Computed values

When FeNi₅ (P3̄m1) (pressure: 2 GPa) is calculated with PBE, the net spin moment is 0.94 Bohr magnetons per atom.

When LaMg₂Ni₉ (R3̄m) (+1% biaxial strain in (0001), no Poisson relaxation) is calculated with optB88-vdW (remark: doubtful), the net spin moment is 0.16 Bohr magnetons per atom.

We ran PBE on MoO₈Ti₂Zr (C222) and found that its net spin moment is 0.16 Bohr magnetons per atom.

When a sheet of CuBr2 is calculated with PBE (remark: doubtful), the net spin moment is 0.27 Bohr magnetons per atom.

When Ba₅O₁₅Ti₄V (Cmmm) is calculated with r2SCAN, the net spin moment is 0.04 Bohr magnetons per atom.

When CoGe (Pm3̄m) is calculated with r²SCAN+rVV10, the net spin moment is 0.46 Bohr magnetons per atom.

When Mn₂Se₄Zn (Fd3̄m) (uniaxially strained by +1.5% along [001]) is calculated with PW91, the net spin moment is 1.13 Bohr magnetons per atom.

We ran PBE+U on Ag₄Co₃FeO₈ (R3̄m) and found that its net spin moment is 0.31 Bohr magnetons per atom.